Simulation summary

Q: What does GGA-PBE give for IrPtSi2 [Pmn21]?
A: The E<sub>f</sub> is -0.70 eV atom⁻¹.

Task: estimate the rev-vdW-DF2 result for trigonal GST-147.
Answer: mean atomic volume 31.7 Å^3/atom

Q: What does r²SCAN give for Ba<sub>2</sub>ZrTiO<sub>6</sub> [P4/mmm] (biaxial ε<sub>∥</sub> = -1%, (110) plane)?
A: The E<sub>strain</sub> is 3.414 meV per atom and the mean in-plane stress σ<sub>∥</sub> (positive = tensile) is -3.730 GPa.

Task: estimate the r²SCAN result for ScIn2YN4 [C2/m].
Answer: electron effective mass m* 0.22 m₀

Task: estimate the MACE-MPA-0 (machine-learned potential) result for Mn2CuCoGe2 [P-6m2].
Answer: isotropic shear modulus μ (Hill approximation) 54.11 GPa, aggregate Young's modulus Y (VRH) 140.9 GPa, elastic stiffness coefficient c<sub>11</sub> 237.4 GPa, elastic stiffness coefficient c<sub>12</sub> 116.5 GPa, elastic stiffness coefficient c<sub>13</sub> 55.33 GPa and elastic stiffness coefficient c<sub>33</sub> 171.8 GPa

Q: What does PBEsol+D3(BJ) give for ZnSnN2 [P-6m2]?
A: The mean atomic volume is 14.2 Å^3/atom.

Q: What does GGA-PBEsol give for epsilon-iron monosilicide (-4.5% strain along the [111] axis, no transverse cell relaxation)?
A: The lowest zone-center optical phonon frequency (negative if imaginary) is 219.5 cm-1.

Task: estimate the GW (G₀W₀@PBE) result for LiBeAs [P4/nmm] (biaxial ε<sub>∥</sub> = +2.25%, (110) plane).
Answer: calculated band-gap energy 1.79 eV

Q: What does LDA give for CoCuGa<sub>3</sub> [P3m1] (remark: doubtful: it includes the strain energy of another functional's geometry)?
A: The E<sub>f</sub> is -0.26 eV atom⁻¹.

Q: What does PBE0@PBE give for Hf<sub>3</sub>ZrO<sub>8</sub> [P-4m2] (biaxial ε<sub>∥</sub> = +1.5%, (100) plane)?
A: The calculated direct band gap is 7.089 eV.

Q: What does PBE+U give for WMnO5 [P4/n, no. 85]?
A: The net magnetization is 0.43 Bohr magnetons per atom.

Task: estimate the GGA-PBEsol result for niobium iron antimonide half-Heusler (remark: without LO-TO splitting).
Answer: highest Γ-point phonon frequency 271 cm-1

Q: What does revPBE give for Cs<sub>2</sub>HgS<sub>2</sub>O<sub>6</sub> [R-3m] (remark: doubtful: it relaxed to a cell whose proportions differ from the given one's by over 8%)?
A: The mean atomic volume is 21.4 Å^3/atom.

Q: What does r²SCAN give for CuPt-ordered InGaSb<sub>2</sub>?
A: The mean atomic volume is 32.1 Å^3/atom.

Task: estimate the vdW-DF-C09 result for Al<sub>2</sub>TeSe [R3m].
Answer: bulk modulus 29 GPa

Task: estimate the revPBE result for a free-standing 2D crystal of Ti<sub>3</sub>Se<sub>5</sub>S (+0.5% equibiaxial in-plane strain).
Answer: calculated band-gap energy 0.00 eV